Computed values

4H-carborundum, chromium incorporated on the silicon sublattice, 4H polytype, charge -2, spin 2, on the quasi-cubic site of Si, about C3v symmetry, nucleus: Cr with 4 C at 2.05 to 2.07 Å, part of the defect and with the most spin
functional: PBEsol on HSE06 geometries
remark: transition-metal guests' couplings missed their lab check; the orbital term is left out, and may be large
isotropic ⁵³Cr hyperfine coupling constant: 12.8 MHz
chromium-53 anisotropic hyperfine coupling T (A∥ = a_iso + 2T): 3.81 MHz

fluorinated monoclinic ZrO2(-111), with 18.0 F per nm², band of the Zr-F stretch of F bonded to two Zr (mixed with the antisymmetric Zr-F stretch of F bonded to three Zr; skeletal bend at Zr bonded to five F and three O; 6 modes per cell), A_cell = 1.3 nm²
functional: rev-vdW-DF2
average length of the stretching bonds: 2.027 Å

Si(100)-(2×1), with one Cl on each dimer atom, reaction B2H6 → B2H5* + H* (opening one of the surface's Si-Si bonds), 1.18 nm² cell, gas at 10 Pa
functional: transition-state theory on rev-vdW-DF2//r²SCAN+rVV10
remark: this method missed its lab check on sticking probabilities; the product can fall back, so it assumes a further step that takes 1 s; with estimated vibrations
lg(r_net / s⁻¹) per site, competing pathways excluded, T = 150 °C: -25.2
lg(r_net / s⁻¹) per site, competing pathways excluded, T = 250 °C: -20.3
lg(r_net / s⁻¹) per site, competing pathways excluded, T = 350 °C: -18.5
lg(r_net / s⁻¹) per site, competing pathways excluded, T = 450 °C: -17.6

a-SiO2 with an OH site density of 4.1 sites/nm², MoCl5 adsorbed on a full inhibitor layer of 1,2,4-triazole (bound by triazole + OH* → C2H2N3* + H2O; 3.4 per nm²), in-plane cell area 1.45 nm², pressure of the gas 10 Pa
functional: transition-state theory on optB88-vdW//r²SCAN+rVV10
remark: not checked against measurements; one patch of a glass that a learned potential made; the slab has a lower form; with estimated vibrations
log10 θ_mol,eq (fractional, non-reactive) at 400 °C: -3.3

gas-phase dissociative electron attachment e⁻ + NiCl2(NCMe) → NiCl(NCMe)⁻ + Cl, NCMe: acetonitrile
functional: ωB97M-V//ωB97X-D3(BJ)
remark: not checked against measurements; spin-contaminated
0 K thermochemical threshold energy: 2.36 eV

gaseous [LiBr]2
functional: PBE0-D3(BJ)
magnitude of the dipole moment: 0.01 D
E(HOMO): -7.60 eV
calculated HOMO–LUMO gap: 6.66 eV
ZPVE: 11.5 kJ/mol
S°_298: 316 J/(mol K)
harmonic IR peak position of the most intense band: 479 1/cm

hydroxylated (-111) face of monoclinic-phase HfO2 with singly coordinated OH at 2.3 nm⁻² and bridging OH at 2.3 nm⁻², band of the symmetric W-F stretch of F bonded to W (mixed with the bend of OH bonded to two Hf; one mode per cell) at the reacting site after the step O-H* + WF6 → O-WF5* + HF, A_cell = 1.3 nm²
functional: DFT (PBEsol)
remark: not checked against measurements; the product may have lower forms
infrared intensity I⊥ (per cell, field perpendicular to the surface plane): 55 km/mol

breaking of the Ga-As bond in a cluster model of GaAs, Ga(OH)2(H2O)-AsH2, on reaction with HF2⁻ in the aqueous phase, 1 M etchant, 3 more waters treated explicitly, bond from the metal to the incoming group forms first
functional: r²SCAN-D4/SMD//B3LYP-D4
remark: this method missed its lab check; includes the metal's uptake of water; the metal may hold too few waters
Gibbs free energy of association of the separated reactants into the reactant complex at 25 °C: -17.1 kJ/mol
first transition-state free energy referenced to the reactants at infinite separation (gallium–fluorine bond formation, 25 °C): 16.8 kJ/mol
relative free energy ΔG of IM1 at 25 °C (bond still intact, new ligand other than water at the metal centre, separated reactants taken as zero): -27.7 kJ/mol
relative Gibbs energy of TS2 (hydrogen transfer, 25 °C, separated reactants as zero): 31.3 kJ/mol
Gibbs energy of the 2nd intermediate with respect to the infinitely separated reactants at 25 °C (bond retained, new group other than water coordinated to the metal): 23.3 kJ/mol
free energy of the product complex with respect to the isolated reactants at 25 °C: -31.4 kJ/mol

nitrided SiO2 on (001) silicon, Si atom (bonded to 3 O at 1.61 to 1.63 Å and 1 Se at 2.22 Å; bonded to the added Se; 1.7 Å into the amorphous SiO2 from the interface) at an N dangling bond (backed by two Si) with Se in place of the N (charge 0; 2.1 Å into the amorphous SiO2 from the interface) in a stack
functional: HSE06 hybrid DFT
remark: one small model of the interface
silicon partial atomic charge (IAO scheme, ground state): 1.54 e

interstitial H in amorphous InGaZnO4, charge -1, as a hydroxyl whose O is bonded to Ga at 2.00 Å, Zn at 2.04 Å, In at 2.31 Å, with the next O 1.9 Å from H
functional: r2SCAN meta-GGA
remark: a learned potential made the glass; this method's wavenumbers just missed their lab check
harmonic O-H stretching frequency: 3519 1/cm
O–H distance: 0.972 Å
Bader charge of the hydrogen atom: 0.56 e

gaseous PH2⁺, singlet, cation of: phosphorus dihydride
functional: ωB97X-D3(BJ)
ω_1 (harmonic, 3 modes in ascending order): 1147 1/cm
ω_2 (harmonic, 3 modes in ascending order): 2441 1/cm
ω_3 (harmonic, 3 modes in ascending order): 2452 1/cm

pristine Cu(111), ordered monolayer of the carboxylic acid C12H22O2 (R-COOH → RCOO* + ½ H2, R = undec-10-enyl), packing density 3.64 molecules/nm², 1 per supercell
functional: rev-vdW-DF2
remark: this kind of calculation missed its lab check
SAM thickness (uncoated surface's top atom to molecules' top atom, H atoms excluded): 11.8 Å